Calculated properties

At the r2SCAN+rVV10 level, PrPtSb (space group P63mc) shows a density of 10.35 g/cm³, an energy above competing phases of -80 meV/atom and a states at Fermi level of 0.25 per eV per atom.

According to r2SCAN+rVV10, CaSiH (space group P-3m1, #164) has a volume of 18 Å³/atom.

According to r2SCAN+rVV10, CdZnSi2Sb4 (space group I-4) has a density of 5.25 g/cm³, an energy above competing phases of 68 meV/atom and a cohesive energy of 2.95 eV/atom.

At the r2SCAN level, ordered Rb0.25Li0.75Br (space group I-42m, #121) shows a volume of 28 Å³/atom.